Computed values

| formula | space group | system | functional | remark | result |
|---|---|---|---|---|---|
| trigonal Cd3STe2 | No. 156 | - | HISS | - | calculated electronic band gap 1.3 eV |
| Zr3TaSe8 | - | ultrathin sheet | r²SCAN+SOC | - | density of states within about 0.4 eV of the Fermi energy 0.312 states/eV per atom |
| Ti2WRh | P4/mmm | (110) surface, 6.6 Å film | r2SCAN meta-GGA | - | density of states within about 0.2 eV of the Fermi energy 1.183 states/eV per atom |
| Fe2CoNi | R3m | (11-20) surface, 6.2 Å film | DFT-LDA | doubtful: the cells may differ in a second way, such as a distortion that only some of them made, so their differences needn't come from the stated change | density of states within about 0.2 eV of the Fermi energy 1.172 states/eV per atom; near-E_F spin polarization -64.78 % |
| Ta3GeSi5 | C2 | - | rev-vdW-DF2 | - | density of states within about 0.2 eV of the Fermi energy 0.333 states/eV per atom |
| Mg2STe | R3m | neutral Mg vacancy (next to 1 S and 3 Te), 64-atom cell | r²SCAN50 | doubtful | calculated max. energy gap near E_F 2.974 eV |
| tetragonal CaCo2B2N | No. 139 | (100) slab, film thickness 5.1 Å | HSE12s | doubtful: this k-mesh is coarse for a metal | electron work function 3.8 eV |
| Mg2Pd4Sn3 | - | (001) slab, ~9 Å slab cut parallel to {0001} of the hexagonal parent structure, with Si occupying the outermost Sn sites | HSE12s | - | density of states within about 0.2 eV of the Fermi energy 0.315 states/eV per atom |